In the lab, PbZr0.5Ti0.5O3 (alloy) shows a bulk modulus of 76 GPa (ceramic, sample possibly porous). MACE-MPA-0 (machine-learned potential) predicts that Pb2ZrTiO6 (space group Amm2) has a bulk modulus of 65 GPa. SevenNet-l3i5 (machine-learned potential) gives Cd2ZnF6 (space group P-3m1) a bulk modulus of 94 GPa.